DFT results

When Ru solute in the Σ19 (331)/[1-10] symmetrical tilt grain boundary of fcc Cu (1.11 nm² per solute atom) is calculated with GGA-PBEsol (remark: only its sign in r2SCAN was checked against measurements), the Rice-Wang embrittlement energy per solute atom, signed negative for embrittlers and positive for cohesion enhancers, solute at its lowest-energy site on either fracture surface is 0.18 eV.